Q: What does r2SCAN+rVV10 give for amorphous Nb70La30 oxide (remark: a learned potential made the glass)?
A: The mass density is 5.046 g/cc, the tensile modulus is 75.7 GPa, the ⟨CN_cation⟩ is 6.19, the mean bond length is 2.163 Å and the formation energy per atom is -3.15 eV/atom.

Task: estimate the DFT (r2SCAN) result for a-In₂O₃-SnO₂-Ga₂O₃ (molar ratio 64:24.6:11.4) (remark: a learned potential made the glass).
Answer: static relative permittivity εr 15.3

Q: What does r2SCAN with HSE06's shift give for a-HfO₂–Nb₂O₅–La₂O₃–SiO₂ (58.8 mol% HfO₂, 19 mol% Nb₂O₅, 11.8 mol% La₂O₃, 10.5 mol% SiO₂) (remark: a learned potential made the glass)?
A: The theoretical Tauc bandgap Eg is 4.44 eV and the optical constant n at 633 nm is 2.073.

Q: What does r2SCAN+rVV10 give for a-As₉Sb₆₀Te₃₁ (at.%) (remark: a learned potential made the glass)?
A: The mass density is 5.999 g/cc, the tensile modulus is 24.6 GPa, the mean coordination number (MCN) is 2.92, the mean bond length is 2.870 Å and the formation energy per atom is 0.0775 eV/atom.